First-principles data

C14H11N3O2 (No. 2) by r2SCAN+rVV10 -> average net Bader charge per C atom 0.17 e, average net Bader charge per H atom 0.08 e, average net Bader charge per O atom -0.48 e, average net Bader charge per N atom -0.75 e
Pd2Pt2Cu5 (No. 2) by r2SCAN -> average net Bader charge per Pd atom -0.17 e, average net Bader charge per Pt atom -0.53 e, average net Bader charge per Cu atom 0.28 e
SrCa2F7 (No. 12) by r2SCAN -> average net Bader charge per Sr atom 1.71 e, average net Bader charge per Ca atom 1.71 e, average net Bader charge per F atom -0.73 e
Ba6Ag2O (No. 14) by r2SCAN -> average net Bader charge per Ba atom 0.86 e, average net Bader charge per Ag atom -1.79 e, average net Bader charge per O atom -1.50 e
ScCoGa4 (No. 63) by r2SCAN -> average net Bader charge per Sc atom 1.54 e, average net Bader charge per Co atom -0.76 e, average net Bader charge per Ga atom -0.19 e
cobalt(III) sulfide (No. 163) by r2SCAN -> average net Bader charge per Co atom 0.80 e, average net Bader charge per S atom -0.53 e
Cr2ZnC (No. 194) by r2SCAN -> average net Bader charge per Cr atom 0.93 e, average net Bader charge per Zn atom -0.32 e, average net Bader charge per C atom -1.54 e
IrIn4S (Imma) by r2SCAN -> average net Bader charge per Ir atom -1.37 e, average net Bader charge per In atom 0.62 e, average net Bader charge per S atom -1.11 e